| Formula | Space group | Functional | Result |
|---|---|---|---|
| ZrPt3Si2 (zirconium platinum silicide) | #12 | DFT-r2SCAN | mean Bader charge (Zr) 1.84 e; mean Bader charge (Pt) -1.36 e; mean Bader charge (Si) 1.12 e |
| Y-247 (Ba4Y2Cu7O15) | #65 | DFT-r2SCAN | net magnetic moment 0.00 μB per atom |
| Sr2Cu4BiSb3 (strontium copper bismuth antimonide) | #115 | DFT-r2SCAN | electrons per atom (filled shells, Sb 5s) 1.7; band centre from the Fermi level (filled shells, Sb 5s) -9.66 eV; electrons per atom (filled shells, Sb 5p) 4.2; band centre from the Fermi level (filled shells, Sb 5p) -3.09 eV |
| C20H20N4 | P-1 | r2SCAN+rVV10 | electrons per atom (filled shells, C 2p) 2.8; band centre from the valence band top (filled shells, C 2p) -5.30 eV; electrons per atom (filled shells, H 1s) 0.7; band centre from the valence band top (filled shells, H 1s) -5.72 eV; electrons per atom (filled shells, N 2p) 3.5; band centre from the valence band top (filled shells, N 2p) -3.74 eV |